First-principles data

CdSnAsSb in Cc / DFT (r2SCAN) / shortest center-to-vertex distance in the As coordination polyhedron: 2.642 Å / first-shell As bond distance (max.): 2.667 Å
monoclinic As3Ga4N in No. 8 / DFT (r2SCAN) / shortest center-to-vertex distance in the As coordination polyhedron: 2.367 Å / first-shell As bond distance (max.): 2.552 Å
monoclinic As2NNi2Sr2 in No. 12 / DFT (r2SCAN) / shortest center-to-vertex distance in the As coordination polyhedron: 2.358 Å / first-shell As bond distance (max.): 2.383 Å
In3Ga2As5 in C2 / DFT (r2SCAN) / shortest center-to-vertex distance in the As coordination polyhedron: 2.458 Å / first-shell As bond distance (max.): 2.646 Å